Computed values

When Pb2Mn2CrO9 (P-1) is calculated with r²SCAN+U and HSE06, the high-frequency dielectric constant ε∞ is 5.51, the lattice contribution to the permittivity ε_latt is 18.7, the refractive index is 2.35, the birefringence Δn is 0.230, the normal-incidence reflectance below the band gap is 0.162 and the electronic dipole polarizability is 26.3 Å³ per formula unit.
We ran r²SCAN+U on Mg2NbMoO6 (R3) (remark: without LO-TO splitting) and found that its maximum zone-center phonon frequency (no LO-TO splitting) is 753 1/cm.